Compound, Space group, System, Theory, Remark, Result
Zr2CuTe4, Fd-3m, "neutral Zr on the Cu site, 28 atoms per supercell, pure elements as reference", r2SCAN+SOC, doubtful: it includes the strain energy of another functional's geometry, formation energy 0.89 eV
La3In3Sc2O12, R3, -, PBEsol, -, volume 14.4 Å³/atom
Ba3W2O9, R-3m, "substitutional Sr on the Ba site (site 1 of 2), 1/12 substitution", PBEsol, -, calculated widest gap near the Fermi level 2.757 eV; calculated gap between filled and empty levels 2.757 eV
Sc2RhZn(110), Fm-3m, 9.2 Å thin film, PBEsol, -, density of states within about 0.2 eV of the Fermi level 0.880 states/eV per atom
MgNi4O8, R-3m, "Co substituting for Ni (site 2 of 2), 1 in 8", PBEsol, "doubtful: the moment doesn't fit the electron count, so bands are partly filled on this k-mesh", calculated gap between filled and empty levels 0.000 eV
Y3O, P6322, "neutral N interstitial, 24-atom simulation cell, Y-rich chemical potentials", r2SCAN+D3(BJ), -, formation energy -3.55 eV
YScGe2O7, C2, "neutral Sc on the Ge site, calculated in a cell of 33 atoms", DD-RSH-CAM, -, calculated gap between filled and empty levels 4.560 eV; net spin moment of the cell 1 μB; largest spin moment on one atom 0.813 μB
Ti3Zn3N, Fd-3m, "substitutional Mg on the Zn site (6-fold site), 1/12 substitution", HSE06, -, density of states within about 0.4 eV of the Fermi level 0.497 states/eV per atom